Computed values

anatase TiO2 (I41/amd), -1% biaxial strain in the (001) plane | PET-OMat-S (machine-learned potential) | elastic strain energy 2.050 meV atom⁻¹ | average in-plane stress (tensile positive) -2.721 GPa
CoAg2Cu2 (I4/mmm), +2% biaxial strain in the (001) plane | EAM (force field) | elastic strain energy 1.836 meV atom⁻¹ | average in-plane stress (tensile positive) 0.912 GPa
W1 Zn2 Zr5 (I4/mmm), -1% biaxial strain parallel to (110) | CHGNet 0.3.0 (machine-learned potential) | elastic strain energy 0.848 meV atom⁻¹ | average in-plane stress (tensile positive) -0.653 GPa
Ga1 Ti2 (Cmcm), +3% shear, axes [001] and [100] | r²SCAN | elastic strain energy 4.456 meV atom⁻¹ | shearing stress 2.883 GPa
Ge3 Se2 Sn1 Te2 (P4mm), -0.8% [110] uniaxial strain | GGA-PBEsol | elastic strain energy 0.890 meV atom⁻¹ | longitudinal stress in uniaxial tension (+) or compression (−) -1.336 GPa
Al1 As3 In3 N1 (P3m1), -1.2% biaxial strain parallel to (0001) | r2SCAN+SOC | elastic strain energy 3.069 meV atom⁻¹ | average in-plane stress (tensile positive) -1.744 GPa
Al1 B4 Mn3 (Pmmm), +2% equibiaxial strain in (001), other strain components zero | SevenNet-l3i5 (machine-learned potential) (remark: doubtful: it relaxed to a cell whose proportions differ from the given one's by over 8%) | elastic strain energy 10.03 meV atom⁻¹ | average in-plane stress (tensile positive) 8.935 GPa
Au2In2Sb (P-3m1), +2% biaxial strain in the (0001) plane, other dimensions held | GGA-PBEsol | elastic strain energy 8.710 meV atom⁻¹ | average in-plane stress (tensile positive) 2.805 GPa
Ge4 S2 Se1 Sn4 Te5 (P2/m), +3% biaxial strain parallel to (001) | SOGGA | elastic strain energy 10.82 meV atom⁻¹ | average in-plane stress (tensile positive) 2.266 GPa
antiperovskite Ca3SnO (Pm-3m), +1.5% biaxial strain in the (110) plane, other dimensions held | WC | elastic strain energy 4.517 meV atom⁻¹ | average in-plane stress (tensile positive) 2.147 GPa
BaB2O4 (R3c), -1% uniaxial strain along [0001] | PET-OMat-S (machine-learned potential) | elastic strain energy 0.172 meV atom⁻¹ | longitudinal stress in uniaxial tension (+) or compression (−) -0.404 GPa
Mn₂AlB₂ MAB phase (Cmmm), +2.4% biaxial strain parallel to (100) | SevenNet-0 (machine-learned potential) | elastic strain energy 5.449 meV atom⁻¹ | average in-plane stress (tensile positive) 3.691 GPa
Cs2PdF3Br (Amm2), -2.25% biaxial strain in the (001) plane, other dimensions held | SevenNet-0+D3(BJ) (machine-learned potential) | elastic strain energy 3.916 meV atom⁻¹ | average in-plane stress (tensile positive) -1.096 GPa
orthorhombic CsPbBr₃, +2% [001] uniaxial strain, lateral dimensions fixed | GGA-PBEsol | elastic strain energy 0.967 meV atom⁻¹ | longitudinal stress in uniaxial tension (+) or compression (−) 0.424 GPa
N2 Nb1 Ru1 Zr1 (R3m), -2% [0001] uniaxial strain | MACE-MPA-0 (machine-learned potential) | elastic strain energy 3.861 meV atom⁻¹ | longitudinal stress in uniaxial tension (+) or compression (−) -4.918 GPa
Co4 Cu1 Ni3 (P2/m), +2% [010] uniaxial strain | SevenNet-l3i5 (machine-learned potential) | elastic strain energy 3.380 meV atom⁻¹ | longitudinal stress in uniaxial tension (+) or compression (−) 4.788 GPa